{"compound": "RhYS", "space_group": "F-43m", "method": "SevenNet-0 (machine-learned potential)", "remark": "without LO-TO splitting", "highest phonon wavenumber at q = 0 (without LO–TO splitting) [cm-1]": 172}
{"compound": "HgCa", "space_group": "Cmcm", "method": "HSE06", "remark": "without LO-TO splitting", "highest phonon wavenumber at q = 0 (without LO–TO splitting) [cm-1]": 160}